Hartree-Fock run on LiAgAl2Sn2Se8 (Imm2, No. 44) finished: onset of strong absorption (10 per μm) = 6.563 eV, reflectance at 589 nm = 13.16 %, refractive index at 589 nm = 2.139, extinction coefficient at 589 nm = 0.000, refractive index at 193 nm = 2.716, extinction coefficient at 193 nm = 0.009
rev-vdW-DF2 run on Ga4TeSeS2 (Cm) finished: onset of strong absorption (10 per μm) = 2.533 eV, reflectance at 589 nm = 30.52 %, refractive index at 589 nm = 3.458, extinction coefficient at 589 nm = 0.185, refractive index at 193 nm = 1.543, extinction coefficient at 193 nm = 2.305
PBEsol run on Na5AgAs2S8 (Pm, No. 6) finished: onset of strong absorption (10 per μm) = 2.366 eV, reflectance at 589 nm = 19.28 %, refractive index at 589 nm = 2.526, refractive index at 193 nm = 2.244, extinction coefficient at 193 nm = 1.409
rSCAN run on OsIn3 (P4_2/mnm, No. 136) finished: onset of strong absorption (10 per μm) = 1.158 eV, reflectance at 589 nm = 45.05 %, refractive index at 589 nm = 4.642, extinction coefficient at 589 nm = 1.399, refractive index at 193 nm = 1.002, extinction coefficient at 193 nm = 2.562
PBEsol run on potassium hexafluoroosmate(V) (R-3m, No. 166) finished: onset of strong absorption (10 per μm) = 4.273 eV, reflectance at 589 nm = 6.288 %, refractive index at 589 nm = 1.669, extinction coefficient at 589 nm = 0.000, refractive index at 193 nm = 1.423, extinction coefficient at 193 nm = 0.005
HSE06 run on Mg2Ga4SnGeN8 (Amm2, No. 38) finished: onset of strong absorption (10 per μm) = 4.278 eV, reflectance at 589 nm = 15.42 %, refractive index at 589 nm = 2.293, extinction coefficient at 589 nm = 0.005, refractive index at 193 nm = 2.705, extinction coefficient at 193 nm = 0.656
r2SCAN run on Y3ScO6 (R-3, No. 148) finished: onset of strong absorption (10 per μm) = 5.591 eV, reflectance at 589 nm = 11.22 %, refractive index at 589 nm = 2.007, extinction coefficient at 589 nm = 0.000, refractive index at 193 nm = 2.708, extinction coefficient at 193 nm = 0.733
HSE06 run on RhPS (P2_13, No. 198) finished: onset of strong absorption (10 per μm) = 2.720 eV, reflectance at 589 nm = 35.96 %, refractive index at 589 nm = 3.995, extinction coefficient at 589 nm = 0.000, refractive index at 193 nm = 2.095, extinction coefficient at 193 nm = 2.170
PBEsol run on lutetium tantalate (I4_1/a, No. 88) finished: onset of strong absorption (10 per μm) = 4.647 eV, reflectance at 589 nm = 16.33 %, refractive index at 589 nm = 2.356, extinction coefficient at 589 nm = 0.000, refractive index at 193 nm = 2.750, extinction coefficient at 193 nm = 0.804
HLE17 run on ordered MgSb0.5As1.5 (Cmc2_1, No. 36) finished: onset of strong absorption (10 per μm) = 1.339 eV, reflectance at 589 nm = 30.10 %, refractive index at 589 nm = 2.873, extinction coefficient at 589 nm = 1.200, refractive index at 193 nm = 1.829, extinction coefficient at 193 nm = 2.126
HSE06+D3 run on MoWS2Se2 (P2/m, No. 10) finished: onset of strong absorption (10 per μm) = 2.344 eV, reflectance at 589 nm = 34.98 %, refractive index at 589 nm = 3.895, extinction coefficient at 589 nm = 0.022, refractive index at 193 nm = 2.634, extinction coefficient at 193 nm = 2.108
DD-r2SCANH run on SrCa3Zr4O12 (Pm, No. 6) finished: onset of strong absorption (10 per μm) = 6.702 eV, reflectance at 589 nm = 10.31 %, refractive index at 589 nm = 1.946, extinction coefficient at 589 nm = 0.000, refractive index at 193 nm = 2.514, extinction coefficient at 193 nm = 0.011